r²SCAN-D4//ωB97X-D3(BJ) gives the ligand-exchange pathway from BBr3 + BCl3 to BBr2Cl + BBrCl2 in the gas phase (remark: not checked against measurements) a TS enthalpy at 298 K relative to separated reactants (singlet pathway, step 2 of 2) of 59.6 kJ mol⁻¹.

r²SCAN-D4//ωB97X-D3(BJ) predicts that the gas-phase protolysis TiCpCl3 + N2H4 → Ti(NH2NH)CpCl2 + HCl (remark: the same calculation in ωB97M-V missed its lab check on activation energies; one step's saddle wasn't found in DFT) has a TS enthalpy at 298 K relative to separated reactants (singlet pathway, step 1 of 2) of -1.8 kJ mol⁻¹.